Simulation summary

formula; system; theory; remark; result
M-phase (P21/c) Hf0.5Zr0.5O2 (-111) film with 5 layers of metal ions and vacuum on both sides; Hf and Zr ordered on alternate planes, bare 2×1 slab; one-shot HSE06 on r2SCAN+rVV10 orbitals and geometries; "this method missed its lab check; the k-mesh can miss a band edge"; ionisation energy (from the bulk band edge, mean of both faces) 7.94 eV
polar orthorhombic (Pca21) Hf0.5Zr0.5O2 with In on 3.12% of the cation sites and Ta on 3.12% of the cation sites; stress-free, one quasi-random Hf15Zr15InTaO64 cell, uniform polarization reversal through the tetragonal structure; r2SCAN+rVV10; -; "volume per cation site (at the transition state) 33.58 Å³; calculated band gap (at the transition state) 4.46 eV"
Co–Rb pair (neutral atoms, isolated); head-on impact, CM-frame energies, lowest electronic state obtained; scalar-relativistic r2SCAN; not checked against measurements; "distance of closest approach (at 300 eV) 0.800 Å; distance of closest approach (at 1000 eV) 0.582 Å; distance of closest approach (at 3000 eV) 0.4038 Å"
a free-standing (110) film of 8 cation layers cut from polar orthorhombic (Pca21) HfO2; polar axis c, at +1.5% biaxial strain, bare; LDA on r2SCAN+rVV10 geometries; not checked against measurements; "surface energy (mean of both faces, relative to the equally strained crystal) 1.79 J/m2; energy relative to the bulk monoclinic (P21/c) phase without strain 616.0 meV per cation; energy of the equally strained crystal that it was cut from relative to the bulk monoclinic (P21/c) phase without strain 90.0 meV per cation; magnitude of the difference between its faces' vacuum levels 0.01 eV"
P42/nmc tetragonal ZrO2:N (3.12% of anion sites) with charge-compensating V_O (1.56% of O sites); lattice-matched to the (111) plane of the polar phase at +2% biaxial strain, in its own lowest-energy orientation, Zr32O61N2 supercell; LDA; "not checked against measurements; the tetragonal cell is distorted, and is tetragonal only on average"; "shortest edge of the pseudocubic cell 5.076 Å; middle edge of the pseudocubic cell 5.084 Å; longest edge of the pseudocubic cell 5.156 Å"
gaseous ZrCl(OH)⁻; anion of: chloro(hydroxo)zirconium; ωB97M-V//ωB97X-D3(BJ); -; ground-state spin multiplicity 2
a-SiO2 (4.1 OH/nm²); "reaction [C4H10O2Si]H* + Hf(NMe2)4 → [C4H10O2Si]Hf(NMe2)3* + HNMe2 (Hf(NMe2)4 = tetrakis(dimethylamido)hafnium) at a full inhibitor layer of butyltrihydroxysilane (bound by Si(nBu)(OH)3 + H* → SiC4H11O2* + H2O; 2.8 per nm²), less one molecule per cell,, 1.45 nm² periodic slab model"; optB88-vdW//r2SCAN+rVV10; "not checked against measurements; one patch of a glass that a learned potential made; the slab has a lower form"; "reaction energy (from the separated reactants to the adsorbed products) -2.80 eV; reaction energy (from the separated reactants to the separated products) -1.62 eV"
MeNH2 adsorbed on hydroxylated anatase TiO2(001), with 4.7 terminal OH per nm²; molecular adsorbate, areal density 0.78 nm⁻²; ωB97M-V//r2SCAN+rVV10; "not checked against measurements; the real surface's reconstruction is left out; at best metastable, as a reacted form is lower in r2SCAN+rVV10"; adsorption energy (negative if bound) -1.06 eV
4H-SiC; Va_C-Ga_Si, on a hexagonal Si lattice site and a quasi-cubic C lattice site, total spin moment 0 μB in the +1 charge state and 1 μB in the 0 charge state; HISS; this method missed its lab check; "transition level above valence band (+1/0) 2.43 eV; transition level below conduction band (+1/0) 1.25 eV"
clean (001) surface of C54-type TiSi2; "reaction BuPO3H2 → C4H10O3P* + H* (by C-H scission; BuPO3H2 = butylphosphonic acid), A = 1.57 nm², P = 10 Pa"; transition-state theory on r2SCAN+rVV10; "this method missed its lab check on sticking probabilities; other bonds change too; the slab has a lower form; with estimated vibrations"; "log10 of the prefactor of the reaction from the adsorbed state in s⁻¹ (250 °C) 13.7; log10 of the rate constant of the reaction from the adsorbed state in s⁻¹ (250 °C) 2.4"
β-Si3N4; Va_N-P_Si, lowest-energy configuration for each charge state; HSE06; "the supercell may bias an open shell's anisotropy; not checked against measurements"; "slope of the formation energy with tensile biaxial strain in the (001) plane (charge -3, Fermi level at the valence band top) -61 meV/%; slope of the formation energy with tensile strain under uniaxial stress along [100] (charge -3, Fermi level at the valence band top, minimum over orientations) -42 meV/%; slope of the formation energy with tensile strain under uniaxial stress along [100] (charge -3, Fermi level at the valence band top, maximum over orientations) 25 meV/%"
Al substituting for Hf in a W(110)/monoclinic HfO2(010)/W(110) stack; 3.0 Å from the electrode's outer plane at interface 1, at a site bonded to 5 O, 9.4×10¹³ per cm²; HSE06; one site in one model; "number of Bader electrons that the electrode gains from the defect -0.51; Bader charge of the Al atom 2.57 e"